DFT results

Within HSE06@PBE, the (100) surface of AlTaO4 (C2/m) (17.4 Å film) is found to have a VBM depth below vacuum of 8.88 eV.
Al1 O2 Rb1(010) (Pna21) (4.0 Å film) was studied in PBE, where its VBM depth below vacuum equals 4.16 eV.
A 2D sheet of Hf1 Pt1 S2 Se2 (Pm) (1 layer) was studied in PBEsol (remark: doubtful), where its VBM depth below vacuum equals 5.71 eV.
When ZnS (phase not stated) is measured, the ionisation energy is 7.5 eV (photothreshold). Within r2SCAN+rVV10, wurtzite ZnS(11-20) (P63mc) (5.8 Å film) is found to have a VBM depth below vacuum of 6.47 eV.
ordered CdS0.5Te0.5(11-20) (R3m) (6.7 Å film) was studied in PBEsol, where its VBM depth below vacuum equals 5.58 eV.
Within HSE06+D3(BJ), a 2D sheet of ordered AlSe0.5S0.5 (R3m) (1 layer) is found to have a VBM depth below vacuum of 6.61 eV.
Experiment gives the (110) surface of CdTe (F-43m) an ionisation energy of 5.78 eV ((110) face, photothreshold). Within PBE, the (110) surface of zinc-blende CdTe (F-43m) (14.0 Å film) is found to have a VBM depth below vacuum of 5.28 eV.
F2 Pb1(001) (P41212) (12.1 Å film) was studied in HSE06@PBE, where its VBM depth below vacuum equals 7.49 eV.
Within PBE, ordered Sc0.5In0.5N(11-20) (R-3m) (6.5 Å film) is found to have a VBM depth below vacuum of 4.32 eV.
The (100) surface of Cs4PF (Pmn21) (5.7 Å film) was studied in WC, where its VBM depth below vacuum equals 0.48 eV.
A sheet of Sn4Se5S3 (Cm) (2 layers) was studied in r2SCAN+D3(BJ) (remark: doubtful), where its VBM depth below vacuum equals 6.36 eV.
Within PBE+D3(BJ), a 2D sheet of Bi3 Sb1 Se3 Te3 (Pm) (2 layers) is found to have a VBM depth below vacuum of 5.11 eV.